First-principles data

CuAl2 in I4/mcm, randomly placed Ge atoms on Al sites, 2.9 per 100 lattice sites, or 4% of the Al sites
functional: PBEsol
typical d_NN(Ge–Ge): 4.87 angstrom
typical nearest-neighbor distance from Ge to Cu: 2.56 angstrom
typical nearest-neighbor distance from Ge to Al: 2.61 angstrom
typical d_NN(Cu–Cu): 2.41 angstrom
typical nearest-neighbor distance from Cu to Al: 2.54 angstrom
typical d_NN(Al–Al): 2.71 angstrom